DFT results

Q: What does rigid-ion Morse (force field) give for thortveitite-type Sc2Ge2O7 (C2/m)?
A: The lowest optical phonon at the zone centre (negative if imaginary) is 128.6 cm⁻¹.

Q: What does r2SCAN give for tetragonal ordered Na1.5Li0.5O (P-4m2, no. 115)?
A: The volume is 12.5 Å³/atom.

As measured, unstrained MgO3Ti (R-3) has a band gap of 3.7 eV (298 K).
Task: estimate the N12 result for geikielite (MgO3Ti) (R-3, no. 148) (under uniaxial strain of -2.4% in the [1-100] direction).
Answer: calculated band gap 3.36 eV

Task: estimate the PET-OMat-S (machine-learned potential) result for orthorhombic CHfN2Zr2 (Immm, no. 71).
Answer: volume 12.3 Å³/atom

Q: What does HSE06 give for orthorhombic Al2LaSiZn (Fmm2, no. 42)?
A: The density of states within about 0.4 eV of the Fermi level is 0.390 states/eV per atom.

Task: estimate the PBEsol result for In4AlGaN6 (Pm) (-1% uniaxial strain along [100]).
Answer: volume 13.8 Å³/atom

Task: estimate the HSEsol result for hexagonal Al6RuSi2 (P-62m, no. 189) (lattice parameters set to RuGa2Al6 values) (remark: doubtful).
Answer: density of states within about 0.2 eV of the Fermi level 0.314 states/eV per atom

Task: estimate the HSE06 result for tetragonal AgBaNaS4Sn (I-4, no. 82) (2 GPa).
Answer: calculated smallest direct gap 2.817 eV

Task: estimate the r2SCAN result for monoclinic ordered In0.75Ga0.25P (Pm, no. 6).
Answer: lattice constant a 6.723 Å, lattice constant b 4.080 Å, lattice constant c 7.091 Å, density 4.594 g/cm³, mean distance to the nearest neighbour 2.462 Å and β of the conventional cell 90.01 °

Q: What does PBEsol give for Ge5SiN8 (F-43m) (-0.75% biaxial strain in the (111) plane)?
A: The lowest optical phonon at the zone centre (negative if imaginary) is 145.3 cm⁻¹, the mean lattice thermal conductivity at 300 K is 50.55 W/(m K), the lattice thermal conductivity across the c axis at 300 K is 50.39 W/(m K), the lattice thermal conductivity along the c axis at 300 K is 50.87 W/(m K) and the mean lattice thermal conductivity at 300 K with a single isotope of each element is 53.56 W/(m K).

Task: estimate the SCAN+rVV10 result for cubic AsRuTa (F-43m, no. 216).
Answer: energy of formation -0.57 eV/atom

Q: What does LDA give for In3GaAl3As7 (R3m) (remark: doubtful: it includes the strain energy of another functional's geometry)?
A: The energy of formation is -0.32 eV/atom.

Q: What does HSE06 give for orthorhombic ordered Ge0.25Si0.75 (Cmcm, no. 63) ((001) in-plane biaxial strain of -2.25%)?
A: The calculated band gap is 0.76 eV.

Q: What does RS-DDH+SOC give for monoclinic BiO4Rb2Sb (C2, no. 5) (under uniaxial strain of +3% in the [100] direction)?
A: The calculated band gap is 3.81 eV.

Task: estimate the HSE06+D3(BJ) result for monoclinic PtS6SnZr (Cm, no. 8).
Answer: calculated band gap 1.79 eV

Q: What does PBEsol give for Hf2CuPdAl2 (C2/m)?
A: The energy of formation is -0.53 eV/atom.

Task: estimate the r2SCAN result for tetragonal AgInTiZn (P4mm, no. 99).
Answer: resistivity times mean free path, ρλ (in the basal plane) 13.39 10⁻¹⁶ Ω m² and resistivity times mean free path, ρλ (along c) 18.11 10⁻¹⁶ Ω m²

Task: estimate the BEEF-vdW result for WRu2Pt (P4/mmm).
Answer: calculated band gap 0.00 eV

Q: What does LDA give for VCoSi (F-43m)?
A: The energy of formation is -0.63 eV/atom.

Q: What does PBEsol give for tetragonal Cr5V3 (P4/mmm, no. 123)?
A: The energy of formation is -0.09 eV/atom.

Q: What does r2SCAN+D3(BJ) give for monoclinic PtS4Sn (C2/m, no. 12)?
A: The lattice constant a is 11.37 Å, the lattice constant b is 3.604 Å, the lattice constant c is 6.218 Å, the density is 5.869 g/cm³, the mean distance to the nearest neighbour is 2.420 Å and the mean distance from Pt to its 6 nearest neighbours is 2.396 Å.

Task: estimate the PBEsol result for SrCaCu2Si2 (P4mm) (on the lattice of SrCaIr2Si2).
Answer: mean distance to the nearest neighbour 2.628 Å and mean distance from the Cu site to its 4 nearest neighbours 2.412 Å

Q: What does r2SCAN+SOC give for Hf2CdC (R3m)?
A: The calculated band gap is 0.00 eV.

Task: estimate the AM05 result for tetragonal FrGaO2 (I-42d, no. 122).
Answer: hole mass (harmonic mean over directions) 2.359 m_e